Simulation summary

H interstitial in amorphous In-Ge-O (In:Ge = 5:1), independent structural model 3 with 155 atoms by DD-PBE0 + transition-state theory with r²SCAN prefactors (remark: a learned potential made the glass; the activation energy is too high, to judge by measurements on In-Ga-Zn oxides) → effective activation energy of defect diffusion, charge state +1, 100 to 400 °C 1.22 eV, common logarithm of the pre-exponential diffusion constant D₀ in cm² s⁻¹, charge state +1, 100 to 400 °C -1.0
hydrogen interstitial defect in amorphous In-Ga-Mg oxide of metal composition In:Ga:Mg = 1:1:1, independent structural model 2 with 154 atoms by r²SCAN + transition-state theory (remark: a learned potential made the glass; the activation energy is too high, to judge by measurements on In-Ga-Zn oxides) → effective activation energy of defect diffusion, charge state +1, 100 to 400 °C 0.91 eV, common logarithm of the pre-exponential diffusion constant D₀ in cm² s⁻¹, charge state +1, 100 to 400 °C -3.3
hydrogen interstitial defect in amorphous In-Si-Zn oxide of metal composition In:Si:Zn = 3:1:2, independent structural model 1 with 145 atoms by HISS + transition-state theory with r²SCAN prefactors (remark: a learned potential made the glass; the activation energy is too high, to judge by measurements on In-Ga-Zn oxides) → effective activation energy of defect diffusion, charge state +1, 100 to 400 °C 1.36 eV, common logarithm of the pre-exponential diffusion constant D₀ in cm² s⁻¹, charge state +1, 100 to 400 °C -0.9